First-principles data

When a (10-10)-oriented film of GdLa<sub>2</sub>O<sub>3</sub> (thickness ≈ 9 Å, indices referred to the ordered cell, Y substituted for the outermost La) is calculated with DFT-r2SCAN, the work function is 3.43 eV.
We ran DFT-HSE06 on a Ti-for-Mg substitution in MgSiO<sub>3</sub> post-perovskite (1/10 substitution) (remark: doubtful: two programs disagree under PBEsol) and found that its maximum local spin moment is 1.422 μB.
We ran r²SCAN+SOC on a (101) slab of rutile WO<sub>2</sub> (9.4 Å thick film) and found that its density of electronic states g(E) within roughly 0.2 eV on either side of the Fermi level is 0.151 states/eV per atom.
When a (0001) slab of Mn<sub>3</sub>Ni in #194 (7.8 Å thick film) is calculated with mBEEF (remark: doubtful: it includes the strain energy of another functional's geometry), the surface energy σ is 2.86 J m-2.
When ScBN<sub>2</sub> in #12 is calculated with r²SCAN+rVV10 (remark: doubtful: it includes the strain energy of another functional's geometry), the formation enthalpy is -1.36 eV/atom.
We ran SCAN on AgInSe2 in R-3m and found that its density of electronic states g(E) within roughly 0.4 eV on either side of the Fermi level is 0.298 states/eV per atom.
We ran DFT-r2SCAN on the (11-20) surface of LiBaBi in P63/mmc (5.0 Å film) and found that its ionisation energy is 2.83 eV.
When the (100) surface of TiAgAl2 in I-4m2 (3.9 Å film) is calculated with DFT-PBEsol, the surface energy σ is 1.78 J m-2.
When a neutral Zn monovacancy (13-fold site) in Pt<sub>5</sub>Zn<sub>6</sub> in #71 (33-site supercell) is calculated with DFT-r2SCAN, the density of electronic states g(E) within roughly 0.4 eV on either side of the Fermi level is 0.239 states/eV per atom.
When a neutral S vacancy (next to 2 Sn and 1 Ti) in TiSn2PtS8 in P2/m (24-atom cell) is calculated with r²SCAN+D3(BJ), the density of electronic states g(E) within roughly 0.4 eV on either side of the Fermi level is 0.132 states/eV per atom.
When the (001) surface of Fe5C2 in C2/c (7.3 Å film) is calculated with PBEsol+DMFT, the largest paramagnetic-state d-shell local moment at long times is 2.284 μB and the largest unscreened (instantaneous) d-shell local moment is 2.621 μB.
We ran DFT-HSE06 on a (0001) slab of CdO in #194 (7.1 Å thick film) and found that its ionisation energy is 5.96 eV.